DFT results

- tetragonal MnFeNi6 (P4/mmm): optB86b-vdW E_f -0.1 eV atom⁻¹
- Hf3Mo2Ga3 (P63/mcm): GGA-PBE (remark: doubtful: it includes the strain energy of another functional's geometry) E_f -0.4 eV atom⁻¹